Calculated properties

1. Ag2Ga2SeS3 in C2: PBEsol mean bond length at the S site for 4-fold coordination 2.395 Å, mean bond length at the Se site for 4-fold coordination 2.513 Å
2. La4S3OTe2 in C222: PBEsol mean bond length at the S site for 4-fold coordination 2.730 Å
3. HgZn7Se4S4 in Pm: PBE mean bond length at the S site for 4-fold coordination 2.401 Å, mean bond length at the Se site for 4-fold coordination 2.505 Å
4. MgCd2ZnTe3S in P1: PBEsol mean bond length at the S site for 4-fold coordination 2.484 Å
5. Cd2Al4Se5S3 in Cm: LDA mean bond length at the S site for 4-fold coordination 2.450 Å, mean bond length at the Se site for 4-fold coordination 2.539 Å
6. La8O4Se7S in P1: PBEsol mean bond length at the S site for 4-fold coordination 2.945 Å
7. Hf5N5S2 in C2/m: r2SCAN mean bond length at the S site for 4-fold coordination 2.597 Å
8. Cu2CdSnTe2S2 in Fmm2: PBEsol mean bond length at the S site for 4-fold coordination 2.421 Å
9. Cu2SeSO8 in Amm2: PBEsol mean bond length at the S site for 4-fold coordination 1.492 Å